Calculated properties

formula  space group  case  functional  remark  result  lab value
NbTaAsP(010) slab  Imm2  d_slab = 5.1 Å  DFT (PBEsol)  -  D(E) averaged from about 0.2 eV below to about 0.2 eV above E_F 0.974 states/eV per atom  -
ordered GaTe0.5Se0.5  P63mc  -  PET-MAD-S 1.6+D3(BJ) (machine-learned potential)  -  G_VRH 18.23 GPa; E_Hill 45.17 GPa; C11 84.42 GPa; C12 21.39 GPa; C13 9.91 GPa; C33 35.15 GPa  -
Ga2InPAs2  Cm  -  DFT (PBEsol)  -  volume 23 Å³ per atom  -
SnSi4C2Ge3  Cm  (010) surface, 5.5 Å film  DFT (PBEsol)  -  work function φ 4.9 eV  -
NiCoB  Ima2  -  PET-OMat-S (machine-learned potential)  -  heat of formation -0.2 eV atom⁻¹  -
half-Heusler PtTiGe  F-43m  neutral titanium-site vacancy (V_Ti), 24-atom cell, chemical potentials of the pure elements  PET-MAD-S 1.6 (machine-learned potential)  -  E_form 3.4 eV  -
ordered Sn0.25Ge0.75(001) slab  C2/m  H-capped slab of thickness 7.2 Å  DFT (r2SCAN)  doubtful: it includes the strain energy of another functional's geometry  γ (relative to bulk and molecular H2) 0.684 J/m2  -
Cd2HgZn2S5  R3m  (11-20) surface, 8.0 Å film  r2SCAN+rVV10  -  electron affinity χ 4.3 eV  -
3C-SiC  -  indium atom occupying a silicon lattice site (In_Si), substituted fraction x = 1/16  DFT (PBEsol)  -  energy of substitution 4.3 eV  -
HgCdSSe  P3m1  neutral lithium at an interstitial site (Li_i), 36-atom cell, chemical potentials of the pure elements  DFT (PBE)  -  E_form -1.0 eV  -
PbCdSeTe(11-20) slab  P3m1  d_slab = 11.6 Å  DFT (PBEsol)  -  average nearest-neighbor distance 2.714 Å; slab thickness between the outermost nuclei 9.611 Å; minimum atomic pair distance r_min 2.574 Å  -
tetragonal GaAgS2  -  -  HSE06@PBE  -  calculated minimum direct band gap 2.168 eV  band gap 2.73 eV
TaTiSiGe  Cm  -  PET-OMat-S (machine-learned potential)  -  bulk modulus B 142 GPa  -
ordered In0.6Ga0.4As(11-20) slab  Cm  d_slab = 8.4 Å  WC  doubtful: it includes the strain energy of another functional's geometry  surface energy per unit area 0.5 J/m2  -
CdI2-type FeBr2  -  two-dimensional structure, 1 layer thick  r2SCAN+rVV10  -  D(E) averaged from about 0.2 eV below to about 0.2 eV above E_F 0.811 states/eV per atom; DOS spin polarization near E_F -100 %; largest local magnetic moment (spin contribution) 3.577 Bohr magnetons  -
B4N3P  R-3m  -  r2SCAN+D3(BJ)  -  volume 11 Å³ per atom  -
ZnMn3F8  P2/m  -  DFT (PBEsol)  -  total magnetic moment per atom 1.2 Bohr magnetons per atom  -
AgLi4Cl5(100) slab  I4/mmm  d_slab = 3.7 Å  PET-MAD-S 1.6 (machine-learned potential)  -  surface energy per unit area 0.3 J/m2  -
GaS  -  neutral gallium-site vacancy (V_Ga) in a sheet, 36-atom cell, S-rich growth conditions  DFT (PBEsol)  -  E_form 1.7 eV  -
ordered Ge1.5Si1.5N4  P-6  carbon atom occupying a nitrogen lattice site (C_N) (next to 3 Si), substituted fraction x = 1/16  DFT (PBEsol)  -  calculated ε(lowest unoccupied) − ε(highest occupied) 0.351 eV  -
AlBNP(11-20) slab  P3m1  d_slab = 6.3 Å  DFT (PBE)  -  average nearest-neighbor distance 1.699 Å; slab thickness between the outermost nuclei 5.300 Å; minimum atomic pair distance r_min 1.417 Å  -
PtHfSi2  Pmn21  -  MACE-MPA-0 (machine-learned potential)  -  volume 16 Å³ per atom  -
Mg2AsH  P4/mmm  neutral As vacancy, 32-atom cell, from the pure elements  DFT (PBE)  doubtful: it includes the strain energy of another functional's geometry  E_form 3.3 eV  -
thortveitite-type Mg2As2O7(110) slab  C2/m  d_slab = 15.3 Å  HSE06@PBE  doubtful: the cells may differ in a second way, such as a distortion that only some of them made, so their differences needn't come from the stated change  calculated minimum direct band gap 5.485 eV  -